Computed values

With HSE06 on r²SCAN geometries, we obtain for a Zn atom (bonded to 4 O; 3.41 Å from the defect) at an O vacancy (charge 0; the missing O was bonded to 1 In and 3 Zn; nearest metals Zn at 1.6 Å, Zn at 2.1 Å, Zn at 2.3 Å, In at 2.6 Å and Zn at 3.3 Å) in amorphous In-Zn oxide (In:Zn = 1:5) (remark: such values missed their lab check; a learned potential made the glass) a quadrupole coupling C_Q of ⁶⁷Zn of 13.1 MHz. Calculations on a C atom (in C3H10NSi; bonded to 3 H and Si; one of 3 alike) of the adsorbed product of the step SiMe3(NHSiMe3) → SiMe3* + NHSiMe3* on clean TiN(100) slab (coverage = 0.86/nm2) with r²SCAN on r²SCAN+rVV10 geometries (remark: the program warned about the relaxation's electronic state; the product may have lower forms; the hole is probably overscreened in this small cell; a charge-transfer final state, so the main line may lie higher) yield a Bader charge of C (with the core hole, counting its charge) of -1.45 e and an adsorbate's gain of Bader electrons with the core hole (which overstates the charge transfer) of 0.71. Calculations on an O atom (bonded to 4 Zn; 3.50 Å from the defect) at interstitial H (charge +1; as a hydroxyl; nearest metals Zn at 2.3 Å, Zn at 2.4 Å, Ga at 2.5 Å, Zn at 2.6 Å and Ga at 2.7 Å) in amorphous 1:3:6 indium-gallium-zinc oxide with LAK on r²SCAN geometries (remark: such values missed their lab check; a learned potential made the glass) yield a quadrupole coupling C_Q of ¹⁷O of -1.41 MHz. Calculations on the recoil ejection of H from the surface of rearranged form of amorphous HfO2 with F, then modified (added HF: 0.8 per nm²) (T = 0 K, cell area A = 1.19 nm², outward recoil ⊥ surface, H bound to 1 surface O, height −2.64 Å relative to the topmost atom) with DFT (r2SCAN) (remark: a learned potential made the glass; on a coarse k-mesh that may miss the band edges) yield a calculated band gap of the slab (before the kick) of 4.28 eV. Calculations on a surface Sn atom (bonded to 5 O, and to O of the adsorbate; 2.0 Å below the adsorbate-free surface's top heavy atom) beside the adsorbed product of the step OH* + MeSO3H → O3SMe* + H2O on hydroxylated rutile SnO2(110) with terminal OH groups at 4.7 per nm² and bridging OH groups at 4.7 per nm² (coverage = 0.78/nm2) with r²SCAN ΔSCF on r²SCAN+rVV10 geometries (remark: its lab check passed, but had no case like this; its calibration, in a metal, may not carry over; the product may have lower forms) yield a core-level Sn 3d5/2 binding energy (from the vacuum level of the adsorbate-free surface, calibrated to one measured line) of 492.46 eV. Calculations on Ge on Ti's site in amorphous Ti42Si8N50 (mean over sites) with DFT (r2SCAN) (remark: not checked against measurements; a learned potential made the glass; other atoms move most in some hops; some hops don't start from their lowest state; sites were chosen for an easy hop of the host's atom) yield a barrier to hop into a neighbouring Ti vacancy of 0.64 eV and an activation energy of the vacancy hop relative to Ti's own (barrier difference less binding) of -0.77 eV. Calculations on an O vacancy with added H near the interface of SiO2 on Si(001) (0.5 Å into the amorphous SiO2 from interface 1) with DFT (r2SCAN) (remark: one site in one model; not checked against measurements) yield a binding energy (positive if bound) relative to a free H atom (charge +1 before and after) of 4.39 eV, a binding energy (positive if bound) relative to a free H atom (charge 0 before and after) of 1.27 eV, a binding energy (positive if bound) relative to a free H atom (Fermi level at the VBM of Si) of 1.95 eV, a binding energy (positive if bound) relative to a free H atom (Fermi level at mid-gap of Si) of 1.57 eV and a binding energy (positive if bound) relative to a free H atom (Fermi level at the CBM of Si) of 1.28 eV. Calculations on interstitial Pt in zinc-blende InP [F-43m] (neutral) with HSE06 (partly with r²SCAN force constants) + T-matrix and Boltzmann transport (remark: the same calculation in r2SCAN missed its lab check; rough, as it's largely extrapolated to long waves; from a small supercell, whose images affect the defect strongly; rough, as an atom is too loosely held to be harmonic) yield a lattice thermal conductivity at 300 K (1e21 defects/cm³) of 4.07 W/(m K). With DFT (r2SCAN), we obtain for a Zn atom (bonded to 4 O; 3.39 Å from the defect) at an O vacancy with one H 3.5 Å away (charge -1; as H on metal; the missing O was bonded to 3 In and 1 Zn; the metals nearest to the vacant site are Zn at 1.5 Å, Zn at 1.7 Å, Zn at 1.8 Å, Zn at 2.4 Å and Zn at 3.2 Å) in amorphous InGaZnO4 (a-InGaZnO4) (remark: such values missed their lab check; a learned potential made the glass; metals trap two of the electrons, and in HSE06 such forms are almost never as stable as charge +1; includes a lasting rearrangement of the glass) a quadrupole coupling C_Q of ⁶⁷Zn of -19.2 MHz and a field-gradient asymmetry η of 0.88. Calculations on one Ar atom in non-crystalline GeO2 (min.-energy site, 1 cell, d(center–nearest atom) = 3.15 Å in pristine glass, min. contact d(Ar···O) = 3.17 Å) with rev-vdW-DF2 on r²SCAN+rVV10 geometries (remark: not checked against measurements; a learned potential made the glass) yield a solution energy (from the free gas, negative if bound) of -0.21 eV. With PBEsol on r²SCAN+rVV10 geometries, we obtain for perovskite-phase SrZrO3 with 2 neodymium substituted for strontium and 1 strontium vacancy for every 8 formula units (lowest in energy of the configurations tested, no applied stress, space group Pm, referred to pseudocubic axes a ≤ b ≤ c) (remark: this method missed its lab check) an optical permittivity along a of 4.66, an optical permittivity along b of 4.68 and an optical permittivity along c of 4.77. Calculations on the attack of aqueous OH⁻ that breaks the Si–Si bond of the Si cluster model SiH3-SiH3 (no added explicit waters, c(etchant) = 1 mol dm⁻³, via an associative pathway) with B3LYP-D4/C-PCM (remark: this method missed its lab check; the vibrations don't confirm a saddle; with so few waters the barrier may be far off) yield a Gibbs energy rise at 25 °C (between the two points that set ωB97M-V's barrier) of 30.5 kJ/mol. With r²SCAN+rVV10, we obtain for polar o-ZrO2 co-doped with cation-site Y (6.25%) and anion-site H (3.12%) (fully relaxed (zero stress), one Zr30Y2O62H2 SQS realization, single ferroelectric domain, Voigt axes 1 ∥ long lattice vector and 3 ∥ P counted from fluorite) (remark: not checked against measurements) an elastic constant C11 of 361 GPa, an elastic constant C22 of 376 GPa, an elastic constant C33 of 367 GPa, an elastic constant C23 of 125 GPa, an elastic constant C13 of 109 GPa and an elastic constant C12 of 143 GPa. With DFT (r2SCAN), we obtain for a Ga atom (bonded to 4 O and 1 H; to 5 O without the defect; 1.77 Å from the defect) at an O vacancy holding one H (charge +1; as H on metal; the missing O was bonded to 3 Ga; nearest metals Ga at 1.9 Å, Ga at 2.0 Å, Ga at 2.3 Å, Ga at 3.4 Å and Ga at 3.4 Å) in a-GaZnO (Ga:Zn = 5:1) (remark: not checked against measurements; a learned potential made the glass; without the cell's charged background, about 0.2 eV higher per unit of positive charge; with the core hole its sign may differ) an initial-state Ga 1s binding-energy shift (relative to its element's mean in the defect-free film) of 0.17 eV and an initial-state Ga 1s binding-energy shift (relative to the same atom without the defect) of 0.44 eV. Calculations on the reaction Ru(C6H6)(tmm)* → Ru(tmm)* + C6H6* on Ru(0001) precovered with 10.1 H per nm² (1.59 nm² cell, tmm: trimethylenemethane) with r²SCAN+rVV10//rev-vdW-DF2 (remark: the same calculation in rev-vdW-DF2 missed its lab check on clean surfaces' barriers; the search may have missed a lower arrangement of the layer; the clean surface's value is doubtful; DFT didn't follow the whole path) yield an energy of the transition state less that on the clean surface, both relative to the gas of 0.12 eV. Calculations on the band of the Hf-Cl stretch of Cl bonded to Hf (mixed with the bend of OH bonded to C and Hf; one mode per cell) at the reacting site after the step O-HfCl3* + glycol → O-HfCl2(OCH2CH2OH)* + HCl (earlier: HfCl4 binds at O-H and loses Cl as HCl) on α-cristobalite SiO2(101) slab bearing 4.9 single silanols (≡Si-OH) per square nanometer of surface (1.6 nm² per periodic cell) with DFT-PBEsol (remark: such values missed their lab check in r2SCAN+rVV10; another conformer than in r2SCAN+rVV10; the product may have lower forms; less sure, as it couples to atoms that were held) yield a harmonic wavenumber of 353 cm-1.